With HSE06, we obtain for RbFeSe2 (I-4m2, tetragonal) (remark: not the ground state; doubtful: it relaxed to a cell whose proportions differ from the given one's by over 8%) an E_f of -0.78 eV/atom.

Calculations on KSr2O6I (R-3, rhombohedral) with r2SCAN yield an E_f of -1.94 eV/atom.

Calculations on MgCd3Hg2Se6 (P3m1, trigonal) with r2SCAN yield an E_f of -0.71 eV/atom.

Calculations on BaCa (P63/mmc, hexagonal) with r2SCAN yield an E_f of 0.06 eV/atom.